Q: What does r2SCAN+rVV10 give for orthorhombic LaCo₂As₃ (Pbcm) (remark: the magnetic order is undecided)?
A: The largest atomic moment is 0.96 μB, the magnetisation is 0.13 T, the size of the spin polarisation at Fermi level is 3 % and the lead of parallel spins over the best other order is 1 meV per magnetic atom.

Q: What does r2SCAN meta-GGA give for tetragonal PtThO (P4/nmm)?
A: The magnetic moment is 0.00 μB/atom.

Q: What does r2SCAN+rVV10 give for Y3GeTaCl5 (P1) (remark: the magnetic order is undecided)?
A: The largest atomic moment is 0.17 μB, the magnetisation is 0.00 T and the size of the spin polarisation at Fermi level is 7 %.

Q: What does r2SCAN meta-GGA give for hexagonal Sc₁₂Co₇B₁₆ (P6/mmm)?
A: The density is 4.60 g/cm³, the energy above competing phases is 78 meV/atom, the cohesive energy is 5.79 eV/atom and the states at Fermi level is 0.36 per eV per atom.

Task: estimate the r2SCAN meta-GGA result for rhombohedral YNiHfN₃ (R3m).
Answer: formation energy -1.17 eV/atom

Task: estimate the r2SCAN meta-GGA result for orthorhombic Sr₂ZnO₂(SeO₄) (P2₁2₁2₁).
Answer: magnetic moment 0.00 μB/atom

Q: What does r2SCAN meta-GGA give for orthorhombic Mn₂TiO₇ (C222₁)?
A: The largest atomic moment is 2.11 μB, the magnetisation is 0.21 T and the lead of parallel spins over the best other order is -106 meV per magnetic atom.

Task: estimate the rev-vdW-DF2 result for S (R-3m).
Answer: formation energy 0.05 eV/atom
Experimentally, S (β (monoclinic), P21/c) has a formation enthalpy of 0.3 kJ/mol.